Calculated properties

Formula & Symmetry & Method & k (film, λ = 248 nm) & Film RI at 248 nm \\
\hline
rhombohedral Al4C3 & - & r2SCAN with the gap of HSE06, with independent particles & 0.72 & 3.82 \\
Ni2Fe5 & I4/mmm & r2SCAN, with independent particles & 2.34 & 1.30 \\